DFT results

TaTi3C3 (Cmcm) was studied in MACE-MPA-0 (machine-learned potential), where its bulk modulus equals 254 GPa.

AlCrAc2O6 (P4/mmm) was studied in HSE06 (remark: not the ground state), where its bulk modulus equals 201 GPa.